ZrVAs in I4/mmm, no. 139 by DFT-r2SCAN → ε2 at 3 eV excluding the intraband (Drude) term 12, ε2 at 5 eV excluding the intraband (Drude) term 10
Ni5Cu2Al in I4/mmm, no. 139 by DFT-r2SCAN → ε2 at 3 eV excluding the intraband (Drude) term 9.4, ε2 at 5 eV excluding the intraband (Drude) term 6.8
LaPdAgSn2 in I-4m2, no. 119 by DFT-r2SCAN → ε2 at 0.5 eV excluding the intraband (Drude) term 19, ε2 at 0.75 eV excluding the intraband (Drude) term 25, ε2 at 1 eV excluding the intraband (Drude) term 16, ε2 at 1.25 eV excluding the intraband (Drude) term 13, ε2 at 1.5 eV excluding the intraband (Drude) term 15, ε2 at 2 eV excluding the intraband (Drude) term 14
Ni4Au2Sn7 in C2/m, no. 12 by DFT-r2SCAN → ε2 at 0.5 eV excluding the intraband (Drude) term 79, ε2 at 0.75 eV excluding the intraband (Drude) term 47, ε2 at 1 eV excluding the intraband (Drude) term 33, ε2 at 1.25 eV excluding the intraband (Drude) term 31, ε2 at 1.5 eV excluding the intraband (Drude) term 28, ε2 at 2 eV excluding the intraband (Drude) term 24
Cr2RhPt in I-4m2, no. 119 by DFT-r2SCAN → ε2 at 3 eV excluding the intraband (Drude) term 18, ε2 at 5 eV excluding the intraband (Drude) term 7.6
Dy4Sb3 in I-43d, no. 220 by r²SCAN+rVV10 → ε2 at 3 eV excluding the intraband (Drude) term 12, ε2 at 5 eV excluding the intraband (Drude) term 11
ZrVB4 in P6/mmm by DFT-r2SCAN → ε2 at 0.5 eV excluding the intraband (Drude) term 16, ε2 at 0.75 eV excluding the intraband (Drude) term 23, ε2 at 1 eV excluding the intraband (Drude) term 34, ε2 at 1.25 eV excluding the intraband (Drude) term 41, ε2 at 1.5 eV excluding the intraband (Drude) term 27, ε2 at 2 eV excluding the intraband (Drude) term 14
SrCu2AlSi in Imm2, no. 44 by DFT-r2SCAN → ε2 at 0.5 eV excluding the intraband (Drude) term 22, ε2 at 0.75 eV excluding the intraband (Drude) term 16, ε2 at 1 eV excluding the intraband (Drude) term 12, ε2 at 1.25 eV excluding the intraband (Drude) term 13, ε2 at 1.5 eV excluding the intraband (Drude) term 21, ε2 at 2 eV excluding the intraband (Drude) term 14
MgNiIn in Fddd, no. 70 by DFT-r2SCAN → ε2 at 3 eV excluding the intraband (Drude) term 20, ε2 at 5 eV excluding the intraband (Drude) term 5.0
ordered LaGa1.5Al2.5 in P-4m2, no. 115 by DFT-r2SCAN → ε2 at 0.5 eV excluding the intraband (Drude) term 50, ε2 at 0.75 eV excluding the intraband (Drude) term 50, ε2 at 1 eV excluding the intraband (Drude) term 47, ε2 at 1.25 eV excluding the intraband (Drude) term 43, ε2 at 1.5 eV excluding the intraband (Drude) term 32, ε2 at 2 eV excluding the intraband (Drude) term 25
Nb2IrGa3 in P63/mmc, no. 194 by DFT-r2SCAN → ε2 at 3 eV excluding the intraband (Drude) term 19, ε2 at 5 eV excluding the intraband (Drude) term 12
YNbB4 in P6/mmm, no. 191 by DFT-r2SCAN → ε2 at 0.5 eV excluding the intraband (Drude) term 22, ε2 at 0.75 eV excluding the intraband (Drude) term 29, ε2 at 1 eV excluding the intraband (Drude) term 32, ε2 at 1.25 eV excluding the intraband (Drude) term 27, ε2 at 1.5 eV excluding the intraband (Drude) term 25, ε2 at 2 eV excluding the intraband (Drude) term 22
Nb4Ga2CN in P-3m1, no. 164 by DFT-r2SCAN → ε2 at 0.5 eV excluding the intraband (Drude) term 40, ε2 at 0.75 eV excluding the intraband (Drude) term 30, ε2 at 1 eV excluding the intraband (Drude) term 34, ε2 at 1.25 eV excluding the intraband (Drude) term 27, ε2 at 1.5 eV excluding the intraband (Drude) term 27, ε2 at 2 eV excluding the intraband (Drude) term 22
Sc2MoInC in P4/mmm, no. 123 by DFT-r2SCAN → ε2 at 3 eV excluding the intraband (Drude) term 15, ε2 at 5 eV excluding the intraband (Drude) term 7.7
Ti2Ge in P63/mmc, no. 194 by DFT-r2SCAN → ε2 at 3 eV excluding the intraband (Drude) term 14, ε2 at 5 eV excluding the intraband (Drude) term 13
ZrRh in Cmcm, no. 63 by DFT-r2SCAN → ε2 at 3 eV excluding the intraband (Drude) term 15, ε2 at 5 eV excluding the intraband (Drude) term 14